Within PBEsol, the Be<sub>2</sub>Y<sub>2</sub>SiO<sub>7</sub>(100) surface (space group P-42<sub>1</sub>m, No. 113) (7.3 Å thick) is found to have a γ<sub>surf</sub> of 1.33 J m-2.
the LaCo<sub>2</sub>AsN(100) surface (space group Cmcm, No. 63) (7.5 Å thick) was studied in WC (remark: doubtful: it includes the strain energy of another functional's geometry), where its γ<sub>surf</sub> equals 1.68 J m-2.
The (010) surface of KNaZnO2 (space group C2/c) (9.6 Å film) was studied in r2SCAN+D4, where its γ<sub>surf</sub> equals 0.81 J m-2.
Within PET-OMat-S+D3(BJ) (machine-learned potential), the BeZnS<sub>2</sub>(110) surface (space group I-42d, No. 122) (7.2 Å thick) is found to have a γ<sub>surf</sub> of 0.80 J m-2.
The (100) surface of SrCoRuGe2 (space group I-4m2) (8.2 Å film) was studied in r2SCAN, where its γ<sub>surf</sub> equals 1.52 J m-2.
Within r2SCAN, the (100) surface of Ba2ZnAsSb (space group P21/m) (14.9 Å film) is found to have a γ<sub>surf</sub> of 0.32 J m-2.
the LiTl<sub>2</sub>GaF<sub>6</sub>(11-20) surface (space group P-3m1, No. 164) (11.7 Å thick) was studied in LDA (remark: doubtful: it includes the strain energy of another functional's geometry), where its γ<sub>surf</sub> equals 0.21 J m-2.
Within LDA, the Pt<sub>7</sub>AlGe<sub>2</sub>(100) surface (space group I4/mmm, No. 139) (6.0 Å thick) (remark: doubtful: it includes the strain energy of another functional's geometry) is found to have a γ<sub>surf</sub> of 2.07 J m-2.
the Fe<sub>5</sub>Co<sub>3</sub>(100) surface (space group I4/mmm, No. 139) (4.0 Å thick) was studied in MEAM (force field), where its γ<sub>surf</sub> equals 2.31 J m-2.
the CrNiP(010) surface (space group Pnma, No. 62) (7.0 Å thick) was studied in HSE06 (remark: not the ground state; doubtful: it includes the strain energy of another functional's geometry), where its γ<sub>surf</sub> equals 1.69 J m-2.
Within r2SCAN+rVV10, the La<sub>6</sub>GeTe<sub>5</sub>(010) surface (space group C2/m, No. 12) (6.7 Å thick) (remark: doubtful: it includes the strain energy of another functional's geometry) is found to have a γ<sub>surf</sub> of 0.83 J m-2.
the Cd<sub>3</sub>Se<sub>2</sub>Te(010) surface (space group Fdd2, No. 43) (19.8 Å thick) was studied in bond-order (force field), where its γ<sub>surf</sub> equals 0.66 J m-2.
Within PET-OMAD-S (machine-learned potential), the TiRuAgAl(100) surface (space group I-4m2, No. 119) (7.5 Å thick) is found to have a γ<sub>surf</sub> of 1.81 J m-2.
Within vdW-DF-cx, the Ni<sub>2</sub>Au<sub>3</sub>CuSn<sub>6</sub>(11-20) surface (space group P-31m, No. 162) (7.2 Å thick) (remark: doubtful: it includes the strain energy of another functional's geometry) is found to have a γ<sub>surf</sub> of 1.09 J m-2.
Within PET-OMat-S (machine-learned potential), the Sc<sub>4</sub>NiCu<sub>3</sub>(110) surface (space group P4/mmm, No. 123) (6.7 Å thick) is found to have a γ<sub>surf</sub> of 1.19 J m-2.
Within PBEsol, the (010) surface of V2Se3 (space group Cm) (10.3 Å film) is found to have a γ<sub>surf</sub> of 0.38 J m-2.